[PBE0-D3(BJ) on r²SCAN+rVV10 geometries] La2Si2O7 in non-crystalline form, one H2O molecule, at one cell's lowest site, centred 1.25 Å from the nearest atom of the undisturbed glass, closest contact H to O 1.49 Å (remark: not checked against measurements; a learned potential made the glass; bonds of the glass change; for the intact gas, which may also react with the glass; counted from a lower form of the glass): incorporation energy E_inc (free-gas reference, negative means bound) = -1.39 eV
[harmonic transition-state theory on RPBE//rev-vdW-DF2] surface reaction TiF4(ads) + Si(ads) → TiF3(ads) + SiF(ads) on Si/Ti-terminated Ti5Si3(0001) (remark: the program warned about an electronic state; a lower path, on which other bonds change too, may exist): log10 of the forward rate constant in site⁻¹ s⁻¹ at 200 °C and unit coverages = -0.8, log10 of the forward rate constant in site⁻¹ s⁻¹ at 300 °C and unit coverages = 1.5, log10 of the forward rate constant in site⁻¹ s⁻¹ at 400 °C and unit coverages = 3.2, common logarithm of the rate constant of the back reaction in s⁻¹ per site, at 300 °C and unit coverages = -0.8
[DD-RSH-CAM] Al8SbAs7 in F-43m, interstitial Ru (Ru_i), an ordered alloy (remark: a lower state may be missing; less sure for a partly filled d or f shell; this method missed its lab check): E(+/0) - E_VBM = 0.73 eV, E_CBM - E(+/0) = 1.05 eV
[HSE06 on r²SCAN geometries] amorphous oxide of Ga and Zn in the atomic ratio 2:1, O atom (bonded to 2 Ga and 1 Zn; 3.57 Å from the defect) at interstitial H (charge -1; as a hydroxyl; nearest metals Ga at 2.4 Å, Zn at 2.7 Å, Ga at 2.8 Å, Ga at 3.0 Å and Ga at 3.0 Å) (remark: such values missed their lab check; a learned potential made the glass; metals trap two of the electrons): ¹⁷O QCC (C_Q) = 4.67 MHz
[HSE06 hybrid DFT] InGaZnO4 in P2/m, interstitial O next to interstitial O, with its cations ordered, net spin 0 μB at charge 0 and 1 μB at charge -1, in a metastable form at charge 0 (remark: a lower electronic state was found; it has rearranged away from the named sites; one charge is never the lowest (negative U); the pair isn't bound at some charges; from an extrapolated curve; such values missed their lab check): Franck–Condon energy E_FC in final charge state -1, from the ground-state geometry of initial charge state 0 = 4.30 eV
[PBEsol on HSE06 geometries] hafnium zirconium oxide (HfZrO4) in Pc, Y–H defect pair (Y_Hf–H_i), polar orthorhombic phase, Hf and Zr in alternate (001) planes, charge +1, spin 1/2, about C1 symmetry, nucleus: H with 1 O at 0.97 Å, 1 Hf at 2.42 Å, 1 Zr at 2.42 Å and 1 Y at 2.74 Å, part of the defect, 2.97 Å from the atom with the most spin: isotropic component of the ¹H hyperfine tensor = -0.14 MHz, ¹H anisotropic hyperfine constant b (A∥ = a + 2b) = 1.98 MHz, Voronoi atomic spin population ρ = -0.001 electrons
[r2SCAN meta-GGA] Ge_Ni in a-Ni50Zr50, mean over sites (remark: not checked against measurements; a learned potential made the glass; only 2 sites gave a value): substitution energy relative to bulk Ge and bulk Ni = -0.63 eV
[r²SCAN on HSE06 geometries] hexagonal La2O3, Al–Sr defect pair (AlLa–SrLa), charge 0, spin 1/2, about C1 symmetry, nucleus: La with 7 O at 2.33 to 2.70 Å, 2.63 Å from the atom with the most spin (remark: a lower, rearranged state exists): Voronoi atomic spin population ρ = 0.012 electrons
[PBEsol ΔSCF on r²SCAN+rVV10 geometries] p(2×2) asymmetric-dimer reconstruction of clean Ge(100), surface Ge atom (bonded to 3 Ge, and to N of the adsorbate; 0.6 Å below the adsorbate-free surface's top heavy atom) beside the adsorbed product of the step SiH(NMe2)3 → SiH(NMe2)2* + NMe2*, coverage 0.78 per nm² (remark: its lab check passed, but had no case like this; a 3p hole stands in for the 3d one; the product may have lower forms): Ge 3d5/2 core-level binding energy (CLBE, from the surface's pre-adsorption vacuum level, aligned to one measured peak) = 34.21 eV, XPS chemical shift of Ge 3d5/2 from the substrate component = 0.39 eV
[r2SCAN meta-GGA] amorphous oxide of Ga and Zn in the atomic ratio 5:1, O atom (bonded to 3 Ga and 1 Zn; 2.90 Å from the defect) at an O vacancy (charge 0; the missing O was bonded to 3 Ga and 1 Zn; nearest metals Ga at 1.4 Å, Ga at 1.8 Å, Zn at 2.6 Å, Ga at 2.8 Å and Ga at 3.5 Å) (remark: not checked against measurements; a learned potential made the glass; includes a lasting rearrangement of the glass; with the core hole its sign may differ): O 1s BE shift (initial state only) vs. mean O BE of the defect-free film = -0.06 eV, initial-state O 1s core-level binding energy shift relative to the same atom in the defect-free structure = -0.12 eV
[r²SCAN-D4/SMD//B3LYP-D4] acid hydrolysis of the Ga–O bond in the Ga2O3 cluster model GaCl2(H2O)-OGa(OH)2(H2O) by aqueous H3O⁺, 3 further explicit waters, etchant at 1 mol/L, hydrolysis (remark: this method missed its lab check; the change with temperature is unreliable; the metal has fewer neighbors than in many solids, so may react far more easily than its film; the metal may hold too few waters; ωB97M-V's barriers on metals are below measured ones; forms with a further bridge, which can be much lower, were left out): lg(k/s⁻¹) per bond from Eyring theory at 80 °C and c(etchant) = 1 mol/L = 9.4, lg(k/s⁻¹) per bond from Eyring theory at 160 °C and c(etchant) = 1 mol/L = 9.0
[LAK ΔSCF on r²SCAN geometries] amorphous oxide of In and Ga in the atomic ratio 1:5, In atom (neighbours O at 2.14, 2.17, 2.24, 2.25 and 2.40 Å; H at 1.72 Å; nearest metal Ga at 3.11 Å; 1.72 Å from the defect) at interstitial H (charge -1; as H on metal; nearest metals In at 1.7 Å, Ga at 2.3 Å, Ga at 2.7 Å, Ga at 2.9 Å and Ga at 3.0 Å) (remark: not checked against measurements; a learned potential made the glass; usually not the lowest form at this charge; includes a lasting rearrangement of the glass; without the cell's charged background, about 0.2 eV higher per unit of positive charge): In 3d core-level shift (CLS) from the mean In binding energy in the pristine film = -0.60 eV